Simulation summary

* polar orthorhombic (Pca21) Hf<sub>0.5</sub>Zr<sub>0.5</sub>O<sub>2</sub> with Al on 6.25% of the cation sites and compensating vacancies on 1.56% of the O sites, in-plane lattice fixed to the polar phase's (001) plane at 0% biaxial strain, most stable orientation of this phase, one Hf<sub>15</sub>Zr<sub>15</sub>Al<sub>2</sub>O<sub>63</sub> special quasirandom structure: r2SCAN+rVV10 average QTAIM atomic charge of Al 2.59 e, average QTAIM atomic charge of Hf 2.73 e, average QTAIM atomic charge of Zr 2.69 e, average QTAIM atomic charge of O -1.37 e
* polar orthorhombic (Pca21) HfO<sub>2</sub> with Al on 6.25% of the cation sites and compensating vacancies on 1.56% of the O sites, (111) film, equibiaxial strain 0%, one SQS realization, cell contents Hf<sub>30</sub>Al<sub>2</sub>O<sub>63</sub>: r2SCAN+rVV10 average QTAIM atomic charge of Al 2.59 e, average QTAIM atomic charge of Hf 2.73 e, average QTAIM atomic charge of O -1.38 e